First-principles data

When interstitial O in wurtzite InN (space group P63mc) (charge +1, 1 unpaired electron) is calculated with DFT-r2SCAN (remark: rough, as an atom is too loosely held to be harmonic), the on-site force constant of O along the softest direction is 1.6 eV/Å², the intermediate principal on-site spring constant k_mid of oxygen is 11.6 eV/Å² and the on-site IFC of O (stiffest axis) is 35.4 eV/Å².